Computed values

[r2SCAN meta-GGA] Au₉AgIn₂ (space group P4/mmm), palladium incorporated on the gold sublattice (Pd_Au) (site 2 of 4), 1 out of 18: density of states within about 0.4 eV of the Fermi level = 0.296 states/eV per atom
[DFT (PBEsol)] L12 AuCu₃, lead incorporated on the gold sublattice (Pb_Au), 1 out of 8: density of states within about 0.4 eV of the Fermi level = 0.290 states/eV per atom
[r²SCAN+rVV10] rhombohedral Sb (space group R-3m): density of states within about 0.4 eV of the Fermi level = 0.184 states/eV per atom
[DFT (PBEsol)] Ti₂Cr₂GaS₈ (space group Imm2), neutral missing titanium atom (v_Ti), periodic cell with 26 atoms: density of states within about 0.4 eV of the Fermi level = 0.292 states/eV per atom, spin polarisation near the Fermi level = 61.08 %, net spin moment of the cell = 9.81 μB, largest spin moment on one atom = 2.487 μB
[vdW-DF] SrCa3Mg (space group Pm-3m), Y substituting for Sr, 1 in 6: density of states within about 0.4 eV of the Fermi level = 1.119 states/eV per atom
[HSE06 hybrid DFT] Ga4AlSb5 (space group F222), Se substituting for Sb (site 3 of 3), 1 in 15: density of states within about 0.4 eV of the Fermi level = 0.334 states/eV per atom
[r2SCAN meta-GGA] Li₈NbO₆ (space group R-3) (remark: doubtful: a missing or small moment may come from starting with too little spin, or none): density of states within about 0.4 eV of the Fermi level = 0.398 states/eV per atom
[DFT (PBEsol)] HfAuAl (space group P6₃/mmc): density of states within about 0.4 eV of the Fermi level = 0.650 states/eV per atom
[HSE06 hybrid DFT] BaRhB (space group P4/nmm), Pd substituting for Rh, 1 in 8: density of states within about 0.4 eV of the Fermi level = 0.465 states/eV per atom
[DFT (PBEsol)] Y₃Ru₃Ga₈ (space group C2/m), calcium incorporated on the yttrium sublattice (Ca_Y) (16-fold site), 1 out of 6: density of states within about 0.4 eV of the Fermi level = 0.524 states/eV per atom
[vdW-DF2] Hf₃Si₂ (space group P4/mbm), platinum incorporated on the silicon sublattice (Pt_Si), 1 out of 12: density of states within about 0.4 eV of the Fermi level = 0.749 states/eV per atom
[MVS] Mg₄BC (space group P3m1): density of states within about 0.4 eV of the Fermi level = 0.243 states/eV per atom
[r²SCAN+D3(BJ)-ATM] Nb₅Se₄ (space group I4/m): density of states within about 0.4 eV of the Fermi level = 0.515 states/eV per atom
[BEEF-vdW] In₃Se₄ (space group R-3m), tantalum incorporated on the indium sublattice (Ta_In) (6-fold site), 8.33% Ta doping: density of states within about 0.4 eV of the Fermi level = 0.347 states/eV per atom
[vdW-DF-cx] Ta2WSe4Te2 (space group P3m1), neutral B interstitial, 36-atom cell (remark: doubtful: the cells may differ in a second way, such as a distortion that only some of them made, so their differences needn't come from the stated change): density of states within about 0.4 eV of the Fermi level = 0.480 states/eV per atom
[HSE06 hybrid DFT] Hf₄SiC₂ (space group P2₁/m), neutral missing hafnium atom (v_Hf) (3-fold site), periodic cell with 28 atoms: density of states within about 0.4 eV of the Fermi level = 0.330 states/eV per atom
[DFT (PBEsol)] TaPd6Al (space group P4/mmm), Ag substituting for Pd (next to 4 Al and 8 Pd), 1 in 24: density of states within about 0.4 eV of the Fermi level = 0.350 states/eV per atom
[r2SCAN meta-GGA] Ca₈PtIn₂ (space group P-1), silver incorporated on the indium sublattice (Ag_In), 1 out of 6: density of states within about 0.4 eV of the Fermi level = 0.713 states/eV per atom
[DFT (PBEsol)] In2GaBSb4 (space group Pmm2), Cd substituting for In, 1 in 8: density of states within about 0.4 eV of the Fermi level = 0.194 states/eV per atom
[HISS] Nb₃Mo₉S₆As₂Se₁₆ (space group P321), middle pair: density of states within about 0.4 eV of the Fermi level = 0.311 states/eV per atom
[DFT (PBEsol)] ZrSnS₃Se (space group Cm), bromine incorporated on the sulfur sublattice (Br_S) (site 4 of 6), 8.33% Br doping: density of states within about 0.4 eV of the Fermi level = 0.193 states/eV per atom
[DFT (PBEsol)] HfZr₂Pt₂NiAl₃ (space group Amm2): density of states within about 0.4 eV of the Fermi level = 0.421 states/eV per atom
[r2SCAN meta-GGA] Ti₅Al₂N₃ (space group R-3m), neutral aluminum antisite on the nitrogen site (Al_N) (site 1 of 2), periodic cell with 40 atoms: density of states within about 0.4 eV of the Fermi level = 0.436 states/eV per atom
[optB88-vdW] V₂Cr₃ (space group I4/mmm), neutral chromium antisite on the vanadium site (Cr_V), periodic cell with 25 atoms: density of states within about 0.4 eV of the Fermi level = 0.717 states/eV per atom